- reactant complex of the gas-phase reaction MoO2(acac)2 + cyclo[NHSiH2NHSiH2] → MoO2(NHSiH2NHSiH2OC(CH3)(CHC(O)(CH3)))(acac), singlet; second reactant: a molecular model of a silazane ring of two Si; surface modeled: silicon nitride; acac: acetylacetonate: ωB97X-D3(BJ) sum of Hirshfeld atomic charges Σq over the fragment from reactant 1 0.10 e